At the PBEsol level, NbAg$_2$ (No. 191) ([0001]–[1-100] shear strain: +2.25%) shows an average DOS within approximately ±0.2 eV of the Fermi level of 0.315 states/eV per atom, a Fermi velocity averaged over the Fermi surface of 5.037 10⁵ m/s, a ΔE vs. the undeformed cell of 1.081 meV per atom and a shearing stress (τ) of 0.927 GPa.

At the GW (G0W0@PBE) level, InAlS$_3$ (No. 161) (+1% isotropic strain within the (0001) plane) shows a computed energy band gap of 2.43 eV.

According to r²SCAN, Mn4NO (I41md) (remark: not the ground state; doubtful: it relaxed to a cell whose proportions differ from the given one's by over 8%) has a magnetic moment per atom of 2.47 μ_B/atom.

At the DSH level, CaZn$_2$O$_3$ (No. 71) shows a computed energy band gap of 4.17 eV.

At the LDA level, CsRbIrCl$_4$Br$_2$ (No. 119) shows a magnetic moment per atom of 0.10 μ_B/atom.

At the rev-vdW-DF2 level, chromium disulfide (CrS$_2$) (No. 205) shows a magnetic moment per atom of 0.68 μ_B/atom.

At the SOGGA level, TiAg$_2$Al (No. 225) shows a c$_{44}$ of 87.41 GPa and a Poisson's ratio (Voigt–Reuss–Hill average) of 0.379.

According to PET-OMat-S (machine-learned potential), Mo$_3$Rh$_4$Ni (No. 35) has a ΔH$_f$ of -0.06 eV per atom.

According to r²SCAN, InB$_7$P$_6$As$_2$ (No. 156) has an average DOS within approximately ±0.4 eV of the Fermi level of 0.106 states/eV per atom.

According to MEAM (force field), isoferroplatinum (FePt$_3$) ([111] axis strained uniaxially by +0.8%) (remark: not the ground state) has a ΔE vs. the undeformed cell of 0.680 meV per atom and an applied uniaxial stress (σ > 0 for tension) of 1.913 GPa.

At the SevenNet-0 (machine-learned potential) level, NbMoAl$_6$ (No. 123) ([001] axis strained uniaxially by -3%) shows a ΔE vs. the undeformed cell of 5.434 meV per atom and an applied uniaxial stress (σ > 0 for tension) of -4.286 GPa.

At the HSE06 level, VGa2 (P6222) shows an average DOS within approximately ±0.2 eV of the Fermi level of 0.440 states/eV per atom.

At the HSE06+BSE level, Cs$_2$TeO$_2$F$_4$ (No. 139) (under 4 GPa) shows a lowest direct exciton binding energy of 2.670 eV, an optical gap (lowest bright exciton) of 3.247 eV and a n(589 nm) with excitonic effects of 1.662.

At the revM11 level, SrYAuS$_3$ (No. 63) shows a computed minimum direct band gap of 7.595 eV.

At the r2SCAN+rVV10 level, RbLi2BrCl2 (Immm) (-1.6% uniaxial strain along [010]) (remark: doubtful) shows a hole effective mass m$_h$* harmonically averaged over directions of 1.150 m_0.

According to vdW-DF-cx, Y$_2$Sc$_2$BiSe$_3$ (No. 65) has an average volume per atom of 23.5 Å³ per atom.

At the sX-LDA level, Ga$_4$Al$_4$P$_5$As$_3$ (No. 25) shows a computed energy band gap of 1.74 eV.

According to mBJ, ZrTiGe$_2$O$_8$ (No. 82) (-1.2% isotropic strain within the (001) plane) (remark: doubtful) has a hole effective mass m$_h$* harmonically averaged over directions of 1.911 m_0.

According to LDA, CaRuPb$_2$O$_6$ (No. 148) ([1-100] axis strained uniaxially by +4.5%) has an average DOS within approximately ±0.2 eV of the Fermi level of 0.518 states/eV per atom, a spin polarization around the Fermi energy of 16.07 % and a maximum spin magnetic moment on a single atom of 0.643 Bohr magnetons.

At the PET-MAD-S 1.6 (machine-learned potential) level, In4GeSb2Se (I-42m) shows a ΔH$_f$ of -0.26 eV per atom.

At the r²SCAN level, Os$_3$Si (No. 225) shows an average volume per atom of 13.8 Å³ per atom.

At the r²SCAN level, Zr$_3$MoRu$_2$Si$_3$ (No. 38) (uniaxial ε_[001] = -1.5%, ε$_⊥$ = 0) shows a ΔE vs. the undeformed cell of 4.315 meV per atom and an applied uniaxial stress (σ > 0 for tension) of -5.594 GPa.

According to r²SCAN, SrRh$_2$Si$_2$ (No. 139) has a ΔH$_f$ of -0.98 eV per atom.

According to evGW0@r2SCAN, C$_6$H$_{14}$N$_4$O$_4$S$_2$ (No. 2) (under 0.5 GPa) has a computed energy band gap of 6.07 eV.